[r2SCAN] HfO2 (Pca21), C on O's site next to a vacancy of O, in its lowest form at each charge (remark: not checked against measurements): V_rel (q = -4, EF = VBM) = 11.7 Å^3, relaxation volume in charge state -4 with the Fermi level at the conduction band minimum = 4.6 Å^3, dΔE_f/dε for (001) in-plane biaxial strain (positive in tension), q = -4, εF = 0 at the VBM = -134 meV/%, rate of change of formation energy with axial tensile strain, stress applied along [100] only, charge -4, electron chemical potential at the valence band maximum = 90 meV/%
[HSE06] 4H-SiC, Ge_i defect, most stable configuration on the diffusion path (remark: a rival form or path lies close; not checked against measurements): V_rel (q = +2, EF = VBM) = 14.3 Å^3, relaxation volume in charge state +2 with the Fermi level at the conduction band minimum = 15.0 Å^3
[r2SCAN] InGaZnO4 (#10), (Al_Zn–N_O) defect complex, cations ordered, energetically most favourable configuration at each charge (remark: not checked against measurements): Ω_rel at q = 0 = -4.0 Å^3, strain derivative of the formation energy in charge state 0 under tensile biaxial strain in the (001) plane = 76 meV/%, strain derivative of the defect formation energy under uniaxial tension along [100], charge state 0 = 28 meV/%
[DD-r²SCAN] wurtzite GaN (P63mc), Si on N's site, in its lowest form at each charge (remark: not checked against measurements): Ω_rel at q = 0 = 17.2 Å^3, strain derivative of the formation energy in charge state 0 under tensile biaxial strain in the (001) plane = -282 meV/%, minimum ∂E_form/∂ε over orientations, uniaxial tension along [100] with lateral relaxation, charge state 0 = -139 meV/%, strain derivative of the defect formation energy for uniaxial stress along [100] (tensile strain positive), charge state 0, maximum over defect orientations = -73 meV/%
[r2SCAN] α-Al2O3 (#167), (C_Al–F_O) defect complex, lowest-energy configuration for each charge state (remark: not checked against measurements): Ω_rel at q = 0 = 1.0 Å^3, strain derivative of the formation energy in charge state 0 under tensile biaxial strain in the (001) plane = 43 meV/%, minimum ∂E_form/∂ε over orientations, uniaxial tension along [100] with lateral relaxation, charge state 0 = 5 meV/%, strain derivative of the defect formation energy for uniaxial stress along [100] (tensile strain positive), charge state 0, maximum over defect orientations = 28 meV/%
[r2SCAN] Si-I, (N_Si–V_Si) defect complex, most stable configuration on the diffusion path (remark: this method missed its lab check): Ω_rel at q = 0 = -32.7 Å^3